PET-OMat-S (machine-learned potential) run on trigonal MgYAlGe2 (P3m1) finished: volume = 22.1 Å³ per atom
HSE06 run on tetragonal MgYSn2 (P4/mmm) finished: volume = 24.6 Å³ per atom
MS0 run on orthorhombic ZrSc2Pt3Pd3In3 (Imm2), +2% biaxial strain in the (100) plane finished: volume = 17.8 Å³ per atom
r²SCAN+D3(BJ) run on trigonal ordered WS1.25Se0.75 (P3m1), at 0.5 GPa finished: volume = 18.7 Å³ per atom